DFT results

formula  space group  case  measured  theory  remark  γ_surf [J/m^2]
In2Al5  C2/m  (100) surface, 8.9 Å film  -  RPBE  -  0.71
ordered Hf0.5Zr0.5O2(1 0 0) slab  Pmmn, #59  film 5.3 angstroms in thickness  -  SevenNet-l3i5 (machine-learned potential)  -  1.60
Ge1 Pt2 Si1 Zr2(11-20) slab  R3m, #160  film 6.5 angstroms in thickness  -  GGA-PBE  -  1.91
InGaAlSb3  Cm  (010) surface, 13.3 Å film  -  GGA-PBEsol  -  0.48
C2 Mo1 Si1(11-20) slab  R3m, #160  film 9.3 angstroms in thickness  -  MACE-MPA-0 (machine-learned potential)  -  2.01
MgCdSe2  R3m  (11-20) surface, 4.3 Å film  -  PET-MAD-S 1.6 (machine-learned potential)  -  0.38
Al3 As4 In2 Sb1(11-20) slab  R3m, #160  film 6.4 angstroms in thickness  -  PET-OMat-S (machine-learned potential)  -  0.54
magnesium metasilicate (MgSiO3)  C2/m, #12  (1 0 0) face, film 12.6 angstroms in thickness  -  GGA-PBE  -  0.12
hcp copper(0001) slab  P6_3/mmc, #194  film 12.6 angstroms in thickness  Cu (Fm-3m): mean surface energy = 1.725 J/m² (crystal-vapor)  r²SCAN  doubtful: it includes the strain energy of another functional's geometry  1.52
Al3 Ir1 Rh2(0 0 1) slab  C2/m, #12  film 19.0 angstroms in thickness  -  PET-OMat-S (machine-learned potential)  -  1.69
F1 Nb1 Sb1(11-20) slab  R3m, #160  film 6.1 angstroms in thickness  -  GGA-PBE  -  0.16
C1 Hf3 N3 Ti1(1 1 0) slab  P4mm, #99  film 9.0 angstroms in thickness  -  PET-OMAD-S (machine-learned potential)  -  1.49
ordered Sn0.5Ge0.5O2(0 1 0) slab  Cmmm, #65  film 6.6 angstroms in thickness  -  r²SCAN  doubtful: it includes the strain energy of another functional's geometry  1.18
tellurium dioxide (TeO2)  P2_12_12_1, #19  (0 1 0) face, film 9.9 angstroms in thickness  -  GGA-PBE  doubtful: it includes the strain energy of another functional's geometry  0.43
ordered Sn0.5Ge0.25Si0.25(0 1 0) slab  Cm, #8  film 5.5 angstroms in thickness  -  LDA  doubtful: it includes the strain energy of another functional's geometry  0.49
Nb1 P1 S1(0 0 1) slab  Immm, #71  film 12.0 angstroms in thickness  -  r²SCAN  -  1.32